Computed values

compound; system; theory; remark; result
CH3CH2OH* dissociating into CH3CH2O* and H* on Mo (110) precovered with 1.1 methylbenzene per square nanometre; A = 1.75 nm²; harmonic transition-state theory on RPBE//rev-vdW-DF2; any barrier to entering the layer is left out; log10 of the reaction probability per collision from the gas (300 °C, if the layer doesn't block it) -4.8
the reaction Si2H6* → 2 SiH3* on Ni/Si-terminated NiSi(111) precovered with 1.3 iPr-amd per nm²; 1.54 nm² cell, iPr-amd: N,N'-diisopropylacetamidinate; harmonic transition-state theory on rev-vdW-DF2; "this method missed its lab check on clean surfaces' barriers; any barrier to entering the layer is left out"; log10 of the reaction probability per collision from the gas (300 °C, if the layer doesn't block it) -5.4
the reaction N2H4* → 2 NH2* on Ru(0001) precovered with 5.9 Cl per nm²; 1.02 nm² cell; harmonic transition-state theory on r2SCAN+rVV10//rev-vdW-DF2; "the same calculation in rev-vdW-DF2 missed its lab check on clean surfaces' barriers; any barrier to entering the layer is left out"; log10 of the reaction probability per collision from the gas (300 °C, if the layer doesn't block it) 0.0
Rh(CH2CHCH2)(CO)2(ads) → Rh(CH2CHCH)(CO)2(ads) + H(ads) on Rh(111) at an O precoverage of 7.9 nm⁻²; A = 1.01 nm²; harmonic transition-state theory on optB88-vdW//rev-vdW-DF2; "the same calculation in rev-vdW-DF2 missed its lab check on clean surfaces' barriers; the barrier may be too high, as the path starts above the reactants' lowest state; the layer rearranges into a higher form than its reference, and a lower one may exist; the search may have missed a lower arrangement of the layer; may be too fast, as any rise to the separated fragments isn't counted"; log10 of the reaction probability per collision from the gas (300 °C, if the layer doesn't block it) -1.7
the reaction Ir(EtCp)(cod)* → Ir(cyclo[C(CHCH3)CHCHCHCH])(cod)* + H* on Ir(211) precovered with 7.7 CO per nm²; 1.82 nm² cell, cod: 1,5-cyclooctadiene; harmonic transition-state theory on rev-vdW-DF2; "this method missed its lab check on clean surfaces' barriers; any barrier to entering the layer is left out; may be too fast, as any rise to the separated fragments isn't counted"; log10 of the reaction probability per collision from the gas (300 °C, if the layer doesn't block it) 0.0
surface reaction SiH4_ad → SiH3_ad + H_ad on Si-terminated TaSi2(10-12) in the presence of 17.7 coadsorbed Ta per nm²; A = 1.53 nm²; harmonic transition-state theory on RPBE//rev-vdW-DF2; the layer has a lower arrangement that the search missed; log10 of the reaction probability per collision from the gas (300 °C) 0.0
the reaction SiH3CH3* → CH3* + SiH3* on Si-terminated CoSi2(111) precovered with 5.4 Co per nm²; 1.12 nm² cell; harmonic transition-state theory on r2SCAN+rVV10//rev-vdW-DF2; "the same calculation in rev-vdW-DF2 missed its lab check on clean surfaces' barriers; may include the slab's own magnetism; only an estimate, as no saddle converged"; log10 of the reaction probability per collision from the gas (300 °C) 0.0
reaction Si2H6* → 2 SiH3* on Si-terminated NiSi2(111) precovered with 7.8 CO per nm²; A = 1.15 nm²; harmonic transition-state theory on optB88-vdW//rev-vdW-DF2; "the same calculation in rev-vdW-DF2 missed its lab check on clean surfaces' barriers; the layer has a lower arrangement that the search missed; counts from the reactant's rearranged layer; the top may be too high, as its layer is in a higher form than the reactant's; the layer is metastable"; log10 of the reaction probability per collision from the gas (300 °C, if the layer doesn't block it) -11.4
the reaction Al(C2H5)2Cl* → Al(C2H5)Cl* + C2H5* on Al-terminated γ-TiAl(110); -; harmonic transition-state theory on RPBE//rev-vdW-DF2; -; log10 of the reaction probability per collision from the gas (300 °C) -2.7
Si2H6* → SiH3SiH2* + H* on δ-Ni2Si(100) (b < a < c), Ni-terminated, 5.7 Cl nm⁻² precoverage; A = 1.05 nm²; harmonic transition-state theory on r2SCAN+rVV10//rev-vdW-DF2; "the same calculation in rev-vdW-DF2 missed its lab check on clean surfaces' barriers; the barrier may be too high, as the path starts above the reactants' lowest state; the saddle has no imaginary mode on a rigid slab"; log10 of the reaction probability per collision from the gas (300 °C, if the layer doesn't block it) 0.0
reaction Ni(acac)2* → Ni(acac)* + acac* on Al/Ni-terminated NiAl(110) precovered with 11.0 H per nm²; 1.64 nm² cell, acac: acetylacetonate; harmonic transition-state theory on RPBE//rev-vdW-DF2; "the saddle has no imaginary mode on a rigid slab; DFT didn't follow the whole path; the saddle is mainly another motion than the bond's breaking; may be too fast, as any rise to the separated fragments isn't counted"; log10 of the reaction probability per collision from the gas (300 °C, if the layer doesn't block it) -11.9
the reaction Al(CH3CH(CH2)CH3)3* → Al(CH3CH(CH2)CH3)2* + CH3CH(CH2)CH3* on Al-terminated θ-CuAl2(001) precovered with 1.6 acac per nm²; 1.83 nm² cell, acac: acetylacetonate; harmonic transition-state theory on optB88-vdW//rev-vdW-DF2; "the same calculation in rev-vdW-DF2 missed its lab check on clean surfaces' barriers; any barrier to entering the layer is left out; only an estimate, as no saddle converged; may be too fast, as any rise to the separated fragments isn't counted"; log10 of the reaction probability per collision from the gas (300 °C, if the layer doesn't block it) -0.7